DD-PBE0 on HSE06 geometries predicts that substitutional Co in diamond cubic Si (#227) (charge 0, spin 1/2, about C3v symmetry, nucleus: Co with 4 Si at 2.31 to 2.33 Å, part of the defect and with the most spin) (remark: not fully relaxed; may be spin-contaminated) has a site spin magnetisation (Voronoi-cell integration) of 0.992 electrons.